Simulation summary

Crystal & Symmetry & Functional & r2SCAN thermal pressure coefficient at 300 K [MPa/K] & Grüneisen γ (300 K, r²SCAN) \\
\hline
Rb2Ba2Mg7Ga4F24 & P-3m1 & r²SCAN+rVV10, quasi-harmonic to first order & 1.31 & 0.52 \\